First-principles data

| Formula | Symmetry | Theory | Result |
|---|---|---|---|
| C13H14FeO5 | P-1, no. 2 | r2SCAN+rVV10 | mean Bader charge on iron atoms 0.84 e; mean Bader charge on hydrogen atoms 0.04 e; mean Bader charge on carbon atoms 0.36 e; mean Bader charge on oxygen atoms -1.21 e |
| Zr3Se2 | I4/mmm, no. 139 | r2SCAN+rVV10 | L* (CIELAB colour) 69; redness (a*) 1; b* value 8; C* 8 |
| Ti2MnNiIr2Ga2 | P-4m2, no. 115 | r2SCAN | E_form -0.7 eV/atom |
| BaPd3Sb2 | C2/m | r2SCAN | volume-normalised absorption cross-section of a small spherical particle in water over 400–700 nm 24 μm²/μm³; volume-normalised absorption cross-section of a small spherical particle in water over 700–1350 nm 8.2 μm²/μm³ |